Computed values

Ta$_{4}$Mo$_{9}$Sb$_{2}$As$_{2}$ (space group C2/m, monoclinic), spin polarization neglected by r²SCAN => mass per unit volume 11.04 g cm⁻³, E$_{coh}$ per atom 5.60 eV/atom, DOS(E$_{F}$) 0.715 per eV per atom
CsGaSe2 (space group C2/c) by a fit to the RPA's screening (on r²SCAN's bands) => inverse screening length μ 1.14 Å⁻¹
SrPdO$_{3}$ (space group Pnma, orthorhombic) by r²SCAN+rVV10 => K$_{0}$ 91 GPa
Li16Zn8Al16Se39 (space group P1) by r²SCAN+rVV10 => theoretical VBM–CBM gap 2.78 eV
AcWN$_{3}$ (space group R3c, rhombohedral) by HSE => magnetic moment per atom 0.00 μB per atom
ScHfFe4 (space group F-43m), (211) surface by r²SCAN => surface energy σ 2.38 J m-2
CsRbPdGe2 (space group P-1) by GGA-PBEsol => volume per atom 31.1 Å³ per atom
Sr$_{8}$Al$_{12}$AsO$_{24}$I (space group P-43m, cubic) by HSE => theoretical VBM–CBM gap 2.20 eV